Relaxed structures from a DFT study of Nb on Zn's site in MgZnO2 (Pmc21)

They can include metastable forms and reference structures, such as a clean host or a free molecule. Learned potentials proposed many of the starting structures, and made any amorphous part.

A periodic cell (Mg16NbO32Zn15, charge +3), relaxed in r2SCAN with forces of up to 0.22 eV/Å left:
64
Lattice="-6.5291 5.614 5.1527 -6.5291 5.614 -5.1527 -6.5291 -5.614 5.1527" pbc="T T T"
Mg -6.554 4.552 -2.602
O -8.183 3.748 -1.977
O -4.899 3.782 -1.98
O -9.797 6.504 -1.953
Mg -9.742 0.913 -0.082
Zn -11.428 3.91 -0.101
Mg -6.527 0.983 0.004
Mg -3.271 0.982 0.004
Zn -8.171 3.741 -0.002
Zn -4.899 3.733 0.008
Mg -13.048 6.581 0.016
Mg -9.809 6.581 0.016
Zn -11.428 9.348 0.001
O -8.196 1.853 0.602
O -4.899 1.863 0.611
O -13.043 4.682 0.616
O -9.812 4.682 0.616
O -6.542 4.67 0.603
O -11.428 7.482 0.607
O -13.055 10.329 0.606
O -11.429 1.814 0.787
Zn -14.86 1.931 2.535
Zn -7.994 1.931 2.535
Mg -9.772 -1.062 2.55
Mg -6.543 -0.957 2.559
Mg -3.253 -0.958 2.559
Zn -4.898 1.862 2.585
Mg -6.515 4.631 2.574
Mg -13.127 4.739 2.567
Mg -9.727 4.739 2.567
Zn -14.683 7.491 2.577
Zn -11.428 7.501 2.582
Nb -11.421 1.857 2.663
O -4.898 -1.893 3.116
O -11.427 3.676 3.101
O -16.349 6.534 3.116
O -8.143 -1.866 3.175
O -12.973 0.946 3.172
O -9.877 0.944 3.174
O -6.527 0.89 3.2
O -14.676 3.745 3.167
O -8.178 3.745 3.167
O -4.898 3.733 3.177
O -13.058 6.559 3.194
O -9.798 6.559 3.194
Mg -6.585 -4.701 5.07
Zn -8.155 -1.873 5.151
Zn -14.705 3.743 5.158
Zn -8.151 3.743 5.157
Mg -13.111 0.918 5.273
Mg -9.745 0.918 5.275
Zn -11.428 3.816 5.319
O -11.428 1.869 5.539
O -14.708 1.87 5.74
O -8.149 1.87 5.741
O -13.072 4.708 5.732
O -9.784 4.708 5.732
O -8.131 -3.761 5.754
O -9.784 -0.946 5.756
O -16.33 4.715 5.758
Mg -9.81 -0.984 7.727
Zn -14.702 1.878 7.729
Zn -11.428 1.859 7.654
O -13.036 0.92 8.268

A periodic cell (Mg16NbO32Zn15, charge +1), relaxed in r2SCAN with forces of up to 0.43 eV/Å left:
64
Lattice="-6.5291 5.614 5.1527 -6.5291 5.614 -5.1527 -6.5291 -5.614 5.1527" pbc="T T T"
Mg -6.566 4.587 -2.598
Mg -9.788 4.665 -2.544
O -8.177 3.747 -1.966
O -4.897 3.802 -1.991
O -9.809 6.522 -1.934
Mg -9.777 0.926 -0.021
Mg -6.525 0.976 0.004
Mg -3.267 0.976 0.006
Zn -8.173 3.74 0.011
Zn -4.896 3.75 0.003
Zn -11.425 3.786 0.006
Mg -13.039 6.575 0.032
Mg -9.81 6.575 0.031
Zn -11.425 9.359 0.003
O -8.176 1.857 0.576
O -4.896 1.873 0.599
O -13.039 4.685 0.632
O -9.811 4.685 0.633
O -6.541 4.675 0.622
O -11.424 7.49 0.613
O -13.063 10.311 0.607
O -11.424 1.764 0.829
Zn -14.831 1.916 2.534
Zn -8.019 1.918 2.532
Mg -9.757 -1.026 2.555
Mg -6.533 -0.948 2.607
Zn -4.896 1.87 2.583
Mg -16.331 4.647 2.591
Mg -6.518 4.649 2.593
Mg -13.085 4.706 2.592
Mg -9.764 4.707 2.592
Zn -14.686 7.484 2.586
Zn -11.423 7.51 2.59
Nb -11.426 1.84 2.835
O -13.104 0.941 3.15
O -9.746 0.944 3.149
O -8.144 -1.866 3.185
O -4.896 -1.895 3.178
O -6.513 0.909 3.217
O -11.424 3.742 3.241
O -4.896 3.744 3.173
O -14.68 3.757 3.174
O -8.169 3.757 3.173
O -16.35 6.54 3.153
O -13.048 6.549 3.193
O -9.799 6.549 3.195
Mg -6.543 -4.688 5.133
Zn -8.147 -1.874 5.162
Mg -13.12 0.903 5.217
Mg -9.73 0.902 5.215
Zn -14.688 3.743 5.163
Zn -8.165 3.743 5.162
Zn -11.426 3.833 5.343
O -11.424 1.85 5.407
O -8.143 -3.758 5.73
O -14.7 1.861 5.75
O -8.15 1.861 5.748
O -9.779 -0.94 5.773
O -16.318 4.698 5.761
O -13.083 4.726 5.79
O -9.768 4.726 5.792
Zn -14.692 1.87 7.74
Zn -11.425 1.866 7.683
O -13.028 0.926 8.308

A periodic cell (Mg16NbO32Zn15, charge +1, atomic moments summing to 1.6 μB), relaxed in r2SCAN with forces of up to 0.26 eV/Å left:
64
Lattice="-6.5291 5.614 5.1527 -6.5291 5.614 -5.1527 -6.5291 -5.614 5.1527" pbc="T T T"
Mg -6.564 4.593 -2.618
Mg -9.794 4.664 -2.561
O -8.183 3.739 -1.981
O -4.897 3.782 -1.999
O -9.81 6.533 -1.972
Mg -9.819 0.963 -0.017
Mg -6.542 0.971 0
Mg -3.265 0.969 -0.005
Zn -11.43 3.735 -0.007
Zn -8.168 3.741 0
Zn -4.899 3.743 -0.004
Mg -13.046 6.587 -0.004
Mg -9.81 6.585 -0.006
Zn -11.427 9.358 -0.002
O -8.187 1.858 0.58
O -4.902 1.86 0.579
O -13.05 4.705 0.586
O -9.805 4.702 0.577
O -6.535 4.669 0.624
O -11.427 7.487 0.602
O -13.064 10.313 0.573
O -11.433 1.863 0.685
Mg -9.757 -1.024 2.543
Zn -14.753 1.869 2.537
Mg -13.09 4.728 2.548
Mg -9.759 4.732 2.539
Mg -6.528 -0.947 2.591
Zn -8.116 1.872 2.551
Zn -4.9 1.868 2.564
Mg -16.323 4.633 2.595
Mg -6.528 4.64 2.593
Zn -14.703 7.487 2.583
Zn -11.427 7.496 2.583
Nb -11.422 1.876 2.88
O -4.897 -1.893 3.135
O -16.354 6.531 3.141
O -8.136 -1.879 3.169
O -13.158 0.843 3.177
O -9.701 0.839 3.211
O -6.521 0.923 3.181
O -14.663 3.741 3.155
O -8.189 3.746 3.152
O -4.898 3.739 3.168
O -11.42 3.879 3.172
O -13.068 6.564 3.186
O -9.787 6.565 3.181
Mg -6.517 -4.653 5.142
Zn -14.685 3.744 5.147
Zn -8.171 3.745 5.144
Zn -8.152 -1.873 5.152
Mg -13.125 0.902 5.176
Mg -9.729 0.899 5.206
Zn -11.427 3.832 5.218
O -11.427 1.859 5.522
O -8.152 -3.756 5.721
O -14.705 1.867 5.745
O -16.32 4.704 5.733
O -9.789 -0.954 5.781
O -8.148 1.87 5.751
O -13.074 4.713 5.771
O -9.781 4.713 5.771
Zn -14.676 1.867 7.733
Zn -11.428 1.866 7.658
O -13.026 0.919 8.302

A periodic cell (Mg16NbO32Zn15, charge -1), relaxed in r2SCAN with forces of up to 0.54 eV/Å left:
64
Lattice="-6.5291 5.614 5.1527 -6.5291 5.614 -5.1527 -6.5291 -5.614 5.1527" pbc="T T T"
Mg -6.548 4.505 -2.577
Mg -9.786 4.661 -2.573
O -8.193 3.699 -1.988
O -4.88 3.719 -1.988
O -9.777 6.531 -1.971
Mg -9.757 0.935 -0.059
Mg -6.522 0.954 -0.005
Mg -3.277 0.964 0.018
Zn -8.176 3.73 -0.003
Zn -4.884 3.742 -0.005
Zn -11.446 3.871 -0.045
Mg -13.065 6.587 0.017
Mg -9.809 6.581 -0.003
Zn -11.405 9.378 0.01
O -11.474 1.838 0.49
O -8.169 1.847 0.59
O -4.9 1.865 0.6
O -13.068 4.724 0.623
O -9.794 4.706 0.618
O -6.538 4.655 0.605
O -11.431 7.491 0.581
O -13.04 10.363 0.626
Nb -11.783 1.723 2.394
Mg -6.55 -0.929 2.559
Mg -9.847 -0.84 2.606
Zn -8.133 1.909 2.584
Zn -4.902 1.867 2.589
Zn -14.767 1.967 2.565
Mg -13.006 4.562 2.599
Mg -6.491 4.636 2.554
Mg -9.718 4.662 2.59
Zn -14.664 7.42 2.584
Zn -11.41 7.445 2.575
O -8.201 -1.791 3.149
O -4.914 -1.839 3.149
O -6.539 0.922 3.199
O -9.865 1.126 3.203
O -11.278 3.653 3.18
O -14.728 3.816 3.194
O -8.097 3.778 3.185
O -4.872 3.759 3.169
O -16.353 6.542 3.151
O -13.031 6.465 3.182
O -9.782 6.512 3.208
O -13.143 0.765 3.3
Mg -6.626 -4.702 4.987
Zn -8.166 -1.836 5.14
Mg -9.797 1.023 5.172
Zn -14.712 3.78 5.178
Zn -11.397 3.77 5.18
Zn -8.147 3.76 5.165
Mg -13.112 0.926 5.322
O -8.147 -3.744 5.725
O -9.8 -0.862 5.721
O -14.732 1.889 5.737
O -11.463 1.872 5.703
O -13.042 4.7 5.746
O -8.155 1.886 5.751
O -16.33 4.74 5.79
O -9.774 4.714 5.773
Mg -9.805 -0.928 7.69
Zn -14.761 1.94 7.722
Zn -11.426 1.903 7.696
O -13.082 0.927 8.209

A periodic cell (Mg16NbO32Zn15, charge -1, atomic moments summing to 1.6 μB), relaxed in r2SCAN with forces of up to 0.22 eV/Å left:
64
Lattice="-6.5291 5.614 5.1527 -6.5291 5.614 -5.1527 -6.5291 -5.614 5.1527" pbc="T T T"
Mg -6.561 4.586 -2.616
Mg -9.802 4.655 -2.564
O -8.182 3.743 -1.989
O -4.899 3.776 -2.002
O -9.808 6.523 -1.975
Mg -13.038 0.965 -0.01
Mg -9.817 0.966 -0.01
Mg -6.538 0.968 -0.004
Mg -3.259 0.967 -0.003
Zn -11.427 3.744 0.001
Zn -8.171 3.745 -0.003
Zn -4.898 3.75 -0.003
Mg -9.813 6.587 -0.013
Zn -11.427 9.361 -0.003
O -8.181 1.856 0.571
O -4.898 1.86 0.568
O -13.059 4.721 0.58
O -9.795 4.721 0.579
O -6.538 4.665 0.639
O -11.428 7.486 0.593
O -13.062 10.324 0.583
O -11.428 1.869 0.712
Mg -9.765 -1.028 2.537
Zn -14.759 1.879 2.542
Zn -8.097 1.88 2.542
Mg -13.1 4.731 2.533
Mg -9.755 4.732 2.533
Mg -6.525 -0.958 2.589
Zn -4.899 1.862 2.552
Mg -16.329 4.639 2.605
Mg -6.525 4.64 2.604
Zn -14.706 7.48 2.584
Zn -11.428 7.486 2.581
Nb -11.427 1.853 2.913
O -4.899 -1.891 3.147
O -11.427 3.877 3.12
O -8.145 -1.871 3.164
O -13.16 0.831 3.214
O -9.695 0.831 3.215
O -6.519 0.911 3.177
O -14.667 3.746 3.152
O -8.188 3.747 3.151
O -4.898 3.73 3.167
O -16.354 6.527 3.158
O -13.065 6.556 3.188
O -9.79 6.557 3.188
Mg -6.514 0.974 5.139
Zn -14.682 3.752 5.145
Zn -8.173 3.752 5.144
Zn -8.154 -1.87 5.15
Mg -13.134 0.897 5.217
Mg -9.721 0.897 5.218
Zn -11.428 3.837 5.189
O -11.428 1.848 5.487
O -8.145 -3.758 5.724
O -14.717 1.871 5.741
O -8.139 1.872 5.742
O -16.322 4.71 5.736
O -9.787 -0.949 5.792
O -13.071 4.722 5.772
O -9.784 4.721 5.771
Zn -11.428 1.868 7.633
Zn -14.678 1.867 7.736
O -13.031 0.914 8.311

A periodic cell (Mg16NbO32Zn15, charge +2, atomic moments summing to 0.8 μB), relaxed in r2SCAN with forces of up to 0.16 eV/Å left:
64
Lattice="-6.5291 5.614 5.1527 -6.5291 5.614 -5.1527 -6.5291 -5.614 5.1527" pbc="T T T"
Mg -6.574 4.588 -2.614
O -8.186 3.745 -1.987
O -4.9 3.817 -1.998
O -9.808 6.516 -1.966
Mg -9.787 0.943 -0.058
Mg -6.53 0.971 -0.011
Mg -3.268 0.971 -0.012
Zn -8.178 3.74 -0.007
Zn -4.899 3.74 -0.003
Zn -11.429 3.767 -0.045
Mg -13.038 6.575 0.005
Mg -9.818 6.574 0.005
Zn -11.428 9.36 -0.009
O -8.185 1.853 0.572
O -4.899 1.864 0.586
O -13.039 4.682 0.593
O -9.818 4.681 0.593
O -6.543 4.671 0.599
O -11.428 7.494 0.6
O -13.06 10.328 0.588
O -11.428 1.818 0.759
Mg -9.754 -1.027 2.54
Zn -14.826 1.914 2.524
Zn -8.03 1.915 2.525
Mg -6.53 -0.957 2.571
Mg -3.268 -0.958 2.571
Zn -4.899 1.866 2.57
Mg -6.525 4.641 2.572
Mg -13.088 4.713 2.554
Mg -9.77 4.714 2.553
Zn -14.686 7.486 2.576
Zn -11.429 7.522 2.577
Nb -11.427 1.8 2.78
O -4.899 -1.907 3.126
O -16.353 6.538 3.12
O -8.141 -1.869 3.167
O -13.104 0.943 3.16
O -9.752 0.941 3.16
O -6.52 0.903 3.187
O -11.429 3.74 3.159
O -4.9 3.742 3.161
O -14.676 3.754 3.153
O -8.181 3.754 3.152
O -13.052 6.554 3.176
O -9.805 6.555 3.175
Mg -6.539 -4.672 5.095
Zn -8.149 -1.874 5.146
Zn -14.699 3.748 5.144
Zn -8.158 3.748 5.144
Mg -13.136 0.912 5.225
Mg -9.722 0.911 5.228
Zn -11.428 3.827 5.24
O -11.429 1.849 5.491
O -8.142 -3.761 5.723
O -14.718 1.872 5.74
O -8.139 1.872 5.739
O -16.325 4.715 5.741
O -13.073 4.708 5.749
O -9.784 4.708 5.749
O -9.784 -0.945 5.753
Zn -11.429 1.859 7.632
Mg -9.803 -0.974 7.725
Zn -14.699 1.872 7.729
O -13.033 0.924 8.273

A periodic cell (Mg16NbO32Zn15, charge +3), relaxed in r2SCAN with forces of up to 0.32 eV/Å left:
64
Lattice="-6.5291 5.614 5.1527 -6.5291 5.614 -5.1527 -6.5291 -5.614 5.1527" pbc="T T T"
Mg -6.566 4.514 -2.607
Mg -9.796 4.646 -2.554
O -8.196 3.72 -1.967
O -4.915 3.752 -1.955
O -9.813 6.498 -1.94
Mg -9.771 0.892 0.034
Mg -6.543 0.94 0.011
Mg -3.289 0.942 0.014
Zn -8.173 3.714 0.007
Zn -4.922 3.696 0.035
Zn -11.44 3.839 0.008
Mg -13.065 6.561 0.027
Mg -9.819 6.562 0.026
Zn -11.447 9.302 0.003
O -8.188 1.833 0.601
O -4.917 1.824 0.618
O -13.08 4.665 0.607
O -9.807 4.666 0.607
O -6.551 4.662 0.634
O -11.442 7.447 0.631
O -13.077 10.271 0.605
O -11.446 1.8 0.886
Mg -9.792 -1.1 2.548
Zn -14.86 1.909 2.541
Zn -8.017 1.906 2.535
Mg -6.563 -0.974 2.599
Zn -4.916 1.837 2.594
Mg -16.353 4.616 2.606
Mg -6.536 4.614 2.607
Mg -13.139 4.714 2.556
Mg -9.746 4.711 2.556
Zn -14.698 7.469 2.594
Zn -11.44 7.47 2.607
Nb -11.443 1.832 2.847
O -11.444 3.698 3.047
O -13.049 0.888 3.102
O -9.835 0.889 3.104
O -8.163 -1.895 3.189
O -4.913 -1.902 3.17
O -6.543 0.878 3.213
O -14.687 3.727 3.18
O -8.2 3.721 3.178
O -4.915 3.711 3.183
O -16.359 6.514 3.196
O -13.076 6.529 3.201
O -9.805 6.527 3.204
O -11.444 1.852 5.035
Mg -6.591 -4.723 5.186
Zn -8.192 -1.898 5.164
Mg -13.148 0.876 5.205
Mg -9.741 0.874 5.207
Zn -14.717 3.713 5.168
Zn -8.181 3.712 5.165
Zn -11.447 3.811 5.306
O -8.173 -3.779 5.758
O -9.816 -0.954 5.785
O -14.703 1.84 5.762
O -8.185 1.837 5.759
O -16.348 4.658 5.759
O -13.083 4.667 5.769
O -9.811 4.668 5.769
Zn -14.712 1.853 7.752
Zn -11.442 1.844 8.004
O -13.052 0.897 8.349

A periodic cell (Mg16NbO32Zn15, charge +2, atomic moments summing to 0.8 μB), relaxed in r2SCAN with forces of up to 0.36 eV/Å left:
64
Lattice="-6.5291 5.614 5.1527 -6.5291 5.614 -5.1527 -6.5291 -5.614 5.1527" pbc="T T T"
Mg -6.561 4.555 -2.624
Mg -9.787 4.652 -2.57
O -8.179 3.729 -1.984
O -4.89 3.79 -1.989
O -9.802 6.513 -1.964
Mg -13.062 0.927 0.012
Mg -9.776 0.926 0.007
Mg -6.518 0.951 -0.013
Mg -3.263 0.951 -0.012
Zn -11.419 3.75 0.026
Zn -8.162 3.73 -0.004
Zn -4.891 3.727 0.006
Mg -13.033 6.572 0.005
Mg -9.805 6.57 0.004
Zn -11.418 9.337 -0.011
O -8.16 1.844 0.572
O -4.891 1.847 0.583
O -13.047 4.684 0.58
O -9.792 4.683 0.581
O -6.528 4.663 0.616
O -11.418 7.477 0.607
O -13.055 10.293 0.581
O -11.418 1.823 0.764
Mg -9.748 -1.062 2.529
Zn -14.814 1.901 2.525
Zn -8.023 1.903 2.522
Mg -13.082 4.7 2.538
Mg -9.759 4.699 2.538
Mg -6.523 -0.962 2.584
Zn -4.892 1.857 2.565
Mg -16.321 4.625 2.588
Mg -6.52 4.628 2.589
Zn -14.678 7.477 2.58
Zn -11.421 7.493 2.583
Nb -11.415 1.785 2.878
O -13.11 0.891 3.123
O -9.73 0.89 3.123
O -11.422 3.759 3.104
O -8.13 -1.886 3.169
O -4.89 -1.898 3.157
O -6.51 0.899 3.189
O -14.662 3.738 3.157
O -8.178 3.738 3.157
O -4.891 3.729 3.163
O -16.336 6.519 3.16
O -13.051 6.537 3.175
O -9.791 6.537 3.176
Zn -8.147 -1.886 5.148
Zn -14.674 3.728 5.146
Zn -8.164 3.733 5.147
Mg -13.133 0.885 5.193
Mg -9.705 0.884 5.201
O -11.419 1.832 5.151
Zn -11.421 3.817 5.205
O -8.15 -3.771 5.726
O -14.694 1.853 5.747
O -8.143 1.856 5.746
O -16.309 4.679 5.734
O -9.78 -0.954 5.769
O -13.054 4.689 5.761
O -9.787 4.688 5.76
Zn -14.694 1.861 7.733
Zn -11.422 1.852 7.922
O -13.036 0.907 8.318

A periodic cell (Mg16NbO32Zn15, charge +2, atomic moments summing to 0.8 μB), relaxed in r2SCAN with forces of up to 0.21 eV/Å left:
64
Lattice="-6.5291 5.614 5.1527 -6.5291 5.614 -5.1527 -6.5291 -5.614 5.1527" pbc="T T T"
Mg -6.553 4.577 -2.603
O -8.17 3.733 -1.985
O -4.882 3.792 -1.998
O -9.794 6.5 -1.965
Mg -9.754 0.909 -0.072
Zn -11.411 3.762 -0.06
Mg -6.511 0.958 -0.012
Mg -3.253 0.955 -0.01
Zn -8.166 3.727 -0.005
Zn -4.88 3.722 -0.005
Mg -13.023 6.55 0.007
Mg -9.799 6.553 0.006
Zn -11.407 9.34 -0.009
O -8.168 1.839 0.571
O -4.882 1.848 0.592
O -13.017 4.655 0.605
O -9.807 4.658 0.608
O -6.525 4.659 0.587
O -11.411 7.471 0.597
O -13.039 10.303 0.597
O -11.409 1.773 0.718
Mg -9.738 -1.039 2.549
Zn -14.811 1.9 2.527
Zn -8.015 1.903 2.526
Mg -6.514 -0.97 2.565
Mg -3.248 -0.971 2.564
Zn -4.887 1.855 2.576
Mg -6.506 4.629 2.56
Mg -13.074 4.699 2.567
Mg -9.751 4.702 2.569
Zn -14.673 7.477 2.568
Zn -11.412 7.5 2.575
Nb -11.408 1.802 2.712
O -4.881 -1.917 3.123
O -13.079 0.944 3.148
O -9.743 0.939 3.146
O -16.328 6.517 3.116
O -8.121 -1.883 3.164
O -6.506 0.887 3.189
O -14.664 3.74 3.155
O -11.413 3.714 3.184
O -8.159 3.743 3.152
O -4.882 3.731 3.159
O -13.039 6.542 3.175
O -9.787 6.542 3.177
Mg -6.536 -4.707 5.083
Zn -8.127 -1.898 5.141
Zn -14.681 3.73 5.147
Zn -8.132 3.724 5.144
Mg -13.104 0.905 5.214
Mg -9.716 0.899 5.217
Zn -11.408 3.789 5.262
O -11.409 1.829 5.553
O -8.125 -3.782 5.725
O -9.763 -0.961 5.74
O -8.125 1.848 5.733
O -14.697 1.851 5.734
O -16.306 4.692 5.749
O -13.053 4.693 5.744
O -9.761 4.689 5.743
Zn -11.412 1.839 7.639
Mg -9.785 -0.989 7.713
Zn -14.683 1.86 7.721
O -13.024 0.906 8.272

A periodic cell (Mg16NbO32Zn15, charge +1, atomic moments summing to 1.3 μB), relaxed in r2SCAN with forces of up to 0.21 eV/Å left:
64
Lattice="-6.5291 5.614 5.1527 -6.5291 5.614 -5.1527 -6.5291 -5.614 5.1527" pbc="T T T"
Mg -6.591 4.61 -2.612
O -8.21 3.774 -1.985
O -4.93 3.816 -1.983
O -9.84 6.547 -1.956
Mg -9.813 0.964 -0.003
Mg -6.558 0.989 -0.008
Mg -3.296 0.994 -0.003
Zn -11.453 3.78 0.033
Zn -8.201 3.776 -0.005
Zn -4.927 3.773 0.015
Mg -9.843 6.606 0.01
Zn -11.454 9.378 -0.01
O -8.201 1.886 0.571
O -4.93 1.889 0.583
O -13.087 4.728 0.587
O -9.827 4.728 0.599
O -6.567 4.703 0.626
O -11.455 7.516 0.61
O -13.087 10.333 0.593
O -11.445 1.863 0.779
Mg -9.791 -1.039 2.53
Zn -14.839 1.929 2.539
Zn -8.05 1.948 2.519
Mg -13.133 4.737 2.542
Mg -6.559 -0.93 2.589
Mg -3.299 -0.929 2.588
Zn -4.926 1.887 2.564
Mg -9.801 4.743 2.553
Mg -6.56 4.672 2.598
Zn -14.724 7.513 2.588
Zn -11.463 7.521 2.592
Nb -11.413 1.815 2.901
O -13.148 0.933 3.149
O -9.753 0.9 3.132
O -11.473 3.794 3.099
O -4.928 -1.851 3.175
O -8.171 -1.849 3.171
O -6.548 0.933 3.192
O -14.71 3.774 3.159
O -8.22 3.775 3.164
O -4.935 3.759 3.164
O -16.38 6.557 3.16
O -13.093 6.571 3.182
O -9.83 6.577 3.187
Zn -8.176 -1.858 5.15
O -11.448 1.875 5.145
Zn -14.708 3.769 5.147
Mg -6.56 -4.646 5.175
Mg -13.165 0.928 5.206
Mg -9.741 0.922 5.226
Mg -6.538 0.995 5.159
Zn -8.199 3.777 5.156
Zn -11.457 3.86 5.224
O -8.182 -3.736 5.737
O -14.736 1.893 5.749
O -8.173 1.896 5.745
O -16.348 4.719 5.738
O -9.809 -0.92 5.775
O -13.095 4.736 5.767
O -9.818 4.738 5.766
Mg -9.837 -0.951 7.746
Zn -14.72 1.891 7.741
Zn -11.469 1.902 7.828
O -13.073 0.94 8.338

A periodic cell (Mg16NbO32Zn15, charge +3), relaxed in r2SCAN with forces of up to 0.63 eV/Å left:
64
Lattice="-6.5291 5.614 5.1527 -6.5291 5.614 -5.1527 -6.5291 -5.614 5.1527" pbc="T T T"
Mg -6.553 4.551 -2.614
Mg -9.781 4.66 -2.584
O -8.18 3.746 -1.978
O -4.898 3.784 -1.981
O -9.8 6.51 -1.954
Mg -9.757 0.926 -0.055
Zn -11.429 3.88 -0.076
Mg -6.527 0.978 0.002
Mg -3.27 0.978 0.003
Zn -8.166 3.743 -0.003
Zn -4.9 3.735 0.008
Mg -13.044 6.584 0.014
Mg -9.811 6.583 0.014
Zn -11.427 9.348 0
O -8.192 1.856 0.595
O -4.899 1.863 0.604
O -13.045 4.685 0.606
O -9.811 4.682 0.604
O -6.541 4.671 0.616
O -11.427 7.485 0.609
O -13.056 10.327 0.594
O -11.426 1.821 0.863
Mg -9.773 -1.061 2.541
Zn -14.855 1.929 2.53
Zn -8.001 1.928 2.53
Mg -6.543 -0.953 2.571
Zn -4.897 1.865 2.579
Mg -6.518 4.632 2.586
Mg -13.12 4.734 2.558
Mg -9.733 4.739 2.556
Zn -14.678 7.491 2.58
Zn -11.428 7.501 2.585
Nb -11.443 1.844 2.755
O -4.897 -1.902 3.119
O -11.424 3.687 3.093
O -16.357 6.543 3.123
O -8.145 -1.865 3.175
O -13.008 0.929 3.16
O -9.857 0.935 3.16
O -6.525 0.898 3.198
O -14.672 3.745 3.166
O -8.185 3.744 3.166
O -4.899 3.734 3.178
O -13.057 6.553 3.192
O -9.797 6.557 3.193
Mg -6.568 -4.687 5.1
Zn -8.159 -1.871 5.151
Zn -14.7 3.743 5.156
Zn -8.153 3.743 5.156
Mg -13.125 0.908 5.254
Mg -9.728 0.905 5.256
Zn -11.428 3.836 5.312
O -11.425 1.873 5.35
O -8.135 -3.759 5.747
O -14.707 1.869 5.746
O -8.148 1.869 5.745
O -16.327 4.714 5.748
O -13.072 4.707 5.746
O -9.782 4.706 5.744
O -9.786 -0.945 5.768
Mg -9.808 -0.982 7.738
Zn -14.705 1.88 7.733
Zn -11.427 1.86 7.686
O -13.027 0.929 8.277

A periodic cell (Mg40NbO80Zn39, charge +3), relaxed in r2SCAN with forces of up to 0.15 eV/Å left:
160
Lattice="13.0582 0 0 6.5291 5.614 -10.3053 6.5291 11.228 5.1527" pbc="T T T"
O 8.158 7.416 -9.439
Zn 11.63 7.568 -7.769
Zn 17.754 7.566 -7.767
Mg 6.502 4.531 -7.737
Mg 9.819 4.532 -7.734
Mg 13.069 4.636 -7.74
Mg 16.311 4.639 -7.74
Zn 14.689 7.489 -7.723
Mg 13.079 10.314 -7.735
Mg 16.298 10.312 -7.734
Mg 9.862 10.374 -7.708
Mg 19.512 10.374 -7.709
Nb 8.158 7.465 -7.559
O 21.215 9.298 -7.189
O 6.6 6.549 -7.098
O 13.067 6.506 -7.103
O 16.313 6.508 -7.103
O 9.718 6.552 -7.099
O 11.423 9.376 -7.139
O 14.688 9.364 -7.144
O 17.954 9.374 -7.137
O 13.066 12.169 -7.133
O 16.314 12.168 -7.133
O 19.583 12.193 -7.114
O 22.856 12.193 -7.112
Zn 14.695 3.742 -5.171
Mg 13.069 12.216 -5.157
Mg 16.313 12.215 -5.157
Zn 14.685 14.973 -5.183
Zn 17.949 14.985 -5.171
Zn 21.214 14.992 -5.16
Zn 24.475 14.985 -5.171
Zn 4.865 3.714 -5.135
Zn 8.162 3.705 -5.121
Zn 11.462 3.713 -5.134
Mg 13.084 6.553 -5.127
Mg 16.298 6.556 -5.126
Zn 11.472 9.373 -5.128
Zn 14.687 9.363 -5.141
Zn 17.908 9.375 -5.125
Mg 19.575 12.242 -5.141
Mg 22.864 12.24 -5.138
Mg 6.464 6.52 -4.986
Mg 9.855 6.522 -4.985
Zn 8.157 9.436 -4.888
O 8.159 7.478 -4.812
O 11.455 7.487 -4.578
O 14.69 7.484 -4.555
O 17.927 7.489 -4.575
O 9.816 10.334 -4.578
O 13.069 10.341 -4.554
O 16.307 10.339 -4.555
O 19.56 10.338 -4.577
O 11.443 13.121 -4.555
O 17.939 13.121 -4.555
O 21.22 13.111 -4.564
O 19.573 15.938 -4.551
O 22.856 15.939 -4.55
O 6.519 4.654 -4.544
O 9.806 4.655 -4.547
O 13.071 4.687 -4.536
O 16.314 4.69 -4.536
O 14.691 13.122 -4.548
O 13.068 15.945 -4.518
O 16.303 15.945 -4.517
Zn 8.164 1.85 -2.569
Zn 14.692 1.85 -2.627
Zn 4.896 1.855 -2.594
Zn 11.434 1.855 -2.594
Mg 6.522 4.607 -2.567
Mg 9.8 4.607 -2.569
Mg 13.06 4.641 -2.58
Mg 16.32 4.643 -2.58
Zn 8.158 7.465 -2.583
Zn 11.474 7.492 -2.566
Zn 14.687 7.493 -2.565
Zn 17.906 7.493 -2.561
Mg 9.83 10.29 -2.574
Mg 13.075 10.288 -2.574
Mg 16.309 10.286 -2.575
Mg 19.555 10.292 -2.573
Zn 11.435 13.09 -2.568
Zn 14.698 13.083 -2.564
Zn 17.962 13.089 -2.569
Zn 21.228 13.103 -2.577
O 6.528 6.522 -2.066
O 9.791 6.523 -2.071
O 8.163 9.352 -2.112
O 4.879 3.732 -1.975
O 8.161 3.737 -1.978
O 11.442 3.732 -1.975
O 14.69 3.715 -1.955
O 13.068 6.504 -1.964
O 16.309 6.506 -1.964
O 11.442 9.364 -2.007
O 14.691 9.365 -1.985
O 17.942 9.366 -2.005
O 9.799 12.149 -1.994
O 13.065 12.158 -1.965
O 16.328 12.157 -1.966
O 19.595 12.15 -1.993
O 11.402 14.98 -1.966
O 14.69 14.999 -1.963
O 17.977 14.979 -1.966
O 21.22 14.98 -1.993
Zn 14.689 3.927 -0.052
Mg 6.524 6.569 -0.052
Mg 9.797 6.569 -0.055
Zn 8.165 9.351 -0.063
Mg 3.318 0.911 -0.041
Mg 12.999 0.911 -0.04
Mg 6.536 0.955 -0.015
Mg 9.785 0.956 -0.014
Zn 8.162 3.741 0.005
Zn 4.906 3.756 -0.008
Zn 11.414 3.756 -0.01
Mg 13.054 6.588 0.003
Mg 16.326 6.589 0.003
Zn 11.436 9.363 -0.008
Zn 14.695 9.357 0.006
Zn 17.954 9.364 -0.006
Mg 9.793 12.18 -0.028
Mg 13.06 12.172 0.006
Mg 16.329 12.172 0.005
Mg 19.597 12.181 -0.028
O 8.162 7.47 0.518
O 4.876 1.863 0.612
O 8.16 1.859 0.604
O 11.444 1.864 0.613
O 3.259 4.687 0.647
O 6.523 4.702 0.592
O 9.798 4.702 0.593
O 13.061 4.686 0.646
O 11.415 7.47 0.565
O 14.69 7.464 0.598
O 17.965 7.471 0.567
O 9.781 10.304 0.553
O 13.058 10.301 0.6
O 16.329 10.302 0.6
O 19.607 10.305 0.555
O 11.419 13.07 0.588
O 14.694 13.068 0.599
O 17.97 13.069 0.589
O 21.224 13.089 0.57
Zn 8.162 7.502 2.525
Mg 6.538 10.272 2.528
Mg 9.783 10.271 2.526
Zn 4.921 7.521 2.56
Zn 11.402 7.517 2.557
Zn 14.692 7.533 2.583
Mg 13.051 10.28 2.569
Mg 16.327 10.282 2.57
O 8.161 9.376 3.147
O 11.408 9.39 3.155
O 14.689 9.399 3.166
O 17.969 9.393 3.156
O 9.774 12.142 3.185
O 19.611 12.143 3.185
O 13.047 12.152 3.182
O 16.338 12.153 3.182
